Calculated properties

* tetragonal Ca<sub>2</sub>Na<sub>2</sub>O<sub>10</sub>Ta<sub>3</sub> in I4/mmm: r2SCAN reflectance (450 nm) 8 %, reflectance (550 nm) 7 %, reflectance (633 nm) 4 %, reflectance (650 nm) 4 %
* tetragonal AgIn<sub>4</sub>Ir in I4/mcm: r2SCAN reflectance (450 nm) 49 %, reflectance (550 nm) 51 %, reflectance (633 nm) 56 %, reflectance (650 nm) 58 %
* orthorhombic CuLa<sub>3</sub>Zn<sub>3</sub> in Imm2: r2SCAN reflectance (450 nm) 59 %, reflectance (550 nm) 67 %, reflectance (633 nm) 68 %, reflectance (650 nm) 69 %
* O<sub>2</sub>V(B): r2SCAN+U reflectance (450 nm) 18 %, reflectance (550 nm) 18 %, reflectance (633 nm) 20 %, reflectance (650 nm) 20 %
* tetragonal BHfInZr<sub>2</sub> in P4/mmm: r2SCAN reflectance (450 nm) 63 %, reflectance (550 nm) 49 %, reflectance (633 nm) 48 %, reflectance (650 nm) 48 %
* tetragonal AgCaMgSn<sub>2</sub> in I-4m2: r2SCAN reflectance (450 nm) 43 %, reflectance (550 nm) 49 %, reflectance (633 nm) 46 %, reflectance (650 nm) 45 %
* orthorhombic GeLa in Cmcm: r2SCAN reflectance (450 nm) 44 %, reflectance (550 nm) 42 %, reflectance (633 nm) 45 %, reflectance (650 nm) 45 %
* Sc4Bi2PSe in P2/m: r2SCAN reflectance (450 nm) 45 %, reflectance (550 nm) 42 %, reflectance (633 nm) 40 %, reflectance (650 nm) 40 %
* tetragonal Ca<sub>2</sub>GePt<sub>4</sub>Zn<sub>3</sub> in P-4m2: r2SCAN reflectance (450 nm) 55 %, reflectance (550 nm) 61 %, reflectance (633 nm) 63 %, reflectance (650 nm) 65 %
* tetragonal Pd<sub>3</sub>Sb<sub>4</sub>ScSr<sub>2</sub> in P-4m2: r2SCAN reflectance (450 nm) 40 %, reflectance (550 nm) 39 %, reflectance (633 nm) 34 %, reflectance (650 nm) 33 %
* tetragonal Rh<sub>4</sub>TiZn<sub>3</sub> in P4/mmm: r2SCAN reflectance (450 nm) 57 %, reflectance (550 nm) 54 %, reflectance (633 nm) 53 %, reflectance (650 nm) 53 %
* orthorhombic Au<sub>3</sub>Sb in Pnma: r2SCAN reflectance (450 nm) 66 %, reflectance (550 nm) 70 %, reflectance (633 nm) 73 %, reflectance (650 nm) 73 %
* orthorhombic CuGa<sub>2</sub>Sc in Cmcm: r2SCAN reflectance (450 nm) 49 %, reflectance (550 nm) 53 %, reflectance (633 nm) 54 %, reflectance (650 nm) 54 %
* tetragonal Ca<sub>4</sub>GaMg<sub>3</sub> in P4/mmm: r2SCAN reflectance (450 nm) 55 %, reflectance (550 nm) 61 %, reflectance (633 nm) 64 %, reflectance (650 nm) 65 %
* monoclinic Al<sub>2</sub>Cu<sub>5</sub>Zn<sub>2</sub> in C2/m: r2SCAN reflectance (450 nm) 60 %, reflectance (550 nm) 60 %, reflectance (633 nm) 62 %, reflectance (650 nm) 62 %
* cubic CuGeNiRh in F-43m: r2SCAN reflectance (450 nm) 46 %, reflectance (550 nm) 45 %, reflectance (633 nm) 52 %, reflectance (650 nm) 54 %